Formula  Space group  System  Method  Remark  Cl 2p binding energy minus that of chlorine substituting for carbon in charge state +3 [eV]  Initial-state contribution to the Cl 2p core-level shift relative to substitutional Cl on the C site in charge state +3 [eV]  Final-state relaxation contribution to the Cl 2p BE shift (reference: Cl on the C sublattice at charge +3) [eV]
4H-SiC  P63mc  Cl on C's site next to interstitial O, 4H polytype, charge +3, on the C site with 4 Si at 1.88 to 1.90 Å, atom: Cl with 4 Si at 2.25 to 2.34 Å and 1 O at 2.55 Å, part of the defect  r2SCAN ΔSCF  such values missed their lab check, which had only other elements  -0.04  -0.04  0.00